the Sn (101)/Ba$_3$SnO (111) interface was studied in r2SCAN+rVV10, where its separation work equals 1.44 J/m², its shortest nearest-neighbor distance across the interface equals 3.05 Å and its interfacial contact potential equals 1.80 eV.